DFT results

IrFeCaGe2 in I-4m2; BEEF-vdW; DOS near E_F (about ±0.2 eV) 0.702 states/eV per atom; spin polarization near the Fermi level -53.05 %; largest atomic spin magnetic moment 1.193 μ_B; magnetocrystalline anisotropy K per atom (K > 0 for an easy axis) -0.426 meV/atom; uniaxial magnetocrystalline anisotropy constant K_u (positive for easy axis) -3.821 MJ/m³; atomic orbital magnetic moment (most magnetic element) -0.002 μ_B
In2S3 in Cc, -3% uniaxial strain along [010]; mBEEF; average electron effective mass 0.28 mₑ
GaMn2VO6 in R3, -0.8% biaxial strain in the (0001) plane; r2SCAN; magnetic moment per atom 1.0 μ_B/atom
Mg2SiO4 in P-3m1; PBEsol; calculated VBM–CBM gap 4.7 eV [experiment: Mg2SiO4 (forsterite, Pnma): band gap = 8.7 eV (300 K, normal-incidence specular reflectance)]
Cu6AgCo in P2/m; EAM (force field); cell volume per atom 13 Å3/atom
CaCoCuSi2 in I-4m2; SevenNet-0 (machine-learned potential); ΔH_f -0.5 eV/atom
GdCuO3 in R-3c; SevenNet-0 (machine-learned potential); lowest zone-centre optic mode frequency (negative when imaginary) -44.24 1/cm
Ca4RhSn3 in Pmm2; AM05 (remark: doubtful: it includes the strain energy of another functional's geometry); ΔH_f -0.6 eV/atom
Ru11Si5 in Pm-3m; HSE06; DOS near E_F (about ±0.4 eV) 0.260 states/eV per atom; spin polarization near the Fermi level 9.32 %; largest atomic spin magnetic moment 1.291 μ_B
Pt2NiAl3 in P-4m2, at 12 GPa; r2SCAN; relative volume variation -6.665 %
GaZnF5 in Immm; HSE06; cell length a 3.711 Å; b lattice parameter 6.331 Å; c 7.578 Å; density 4.292 g/cc; average distance from each atom to its closest neighbor 1.884 Å; smallest first-neighbour distance of fluorine 1.856 Å
C6H10N2O4 in Ibam, at 3 GPa; r2SCAN+D3(BJ); largest H–ligand distance in the first coordination shell 1.080 Å; relative volume variation -7.974 %